DFT results

With PBEsol, we obtain for substitutional phosphorus on the selenium site (PSe) in CuKSe (space group P6₃/mmc) (1 of 8 replaced) (remark: doubtful) a net spin magnetic moment per cell of 0.224 μB and a largest local magnetic moment (spin contribution) of 0.028 μB.
With HSE06, we obtain for ordered Cs₁.₅Rb₀.₅CdSnTe₄ (space group P222) a mass per unit volume of 5.079 g/cm^3, an average nearest-neighbor distance of 3.040 Å, a cell parameter a of 7.573 Å, a unit-cell edge length b of 9.199 Å, a length of lattice vector c of 9.232 Å and a mean Rb–neighbor distance (10 nearest neighbors) of 3.891 Å.
With PBEsol, we obtain for the (100) face of CuPd₂Zr (space group Pmmn) (t_film = 4.6 Å) an electronic DOS in a window of about ±0.2 eV centered on the Fermi energy of 0.508 states/eV per atom.
Calculations on AuGeLaZn₂ (space group I4mm) with r2SCAN yield a formation energy from the elements of -0.65 eV per atom.